DFT results

HfZrO4 (HZO) [Pc], Ag dopant on a Hf site (Ag_Hf), polar orthorhombic phase, Hf and Zr in alternate (001) planes, charge 0, spin 1/2, about C1 symmetry, nucleus: Zr with 7 O at 2.02 to 2.27 Å, 2.1 Å from the atom with the most spin by DD-PBE0 on HSE06 geometries => spin-up minus spin-down electron count in the atom's Voronoi cell -0.014 electrons
a-InGaZnO (In:Ga:Zn = 1:4:1), Zn atom (bonded to 4 O; 2.86 Å from the defect) at an O vacancy holding two H (charge +2; as one H on metal and a hydroxyl; the missing O was bonded to 3 Ga; nearest metals Ga at 1.5 Å, Zn at 2.9 Å, Ga at 3.0 Å, Ga at 3.0 Å and Ga at 3.0 Å) by LAK on r2SCAN geometries (remark: such values missed their lab check; a learned potential made the glass; includes a lasting rearrangement of the glass) => ⁶⁷Zn quadrupolar coupling constant C_Q 8.9 MHz